First-principles data

CuGdGe₂₄Si₃₂P₅H (P1) by r²SCAN -> formation energy ΔEcp relative to the most competing phases 94 meV/atom
AlGa₃Te₄ (P3m1) by r²SCAN+rVV10 -> computed band-gap energy 0.70 eV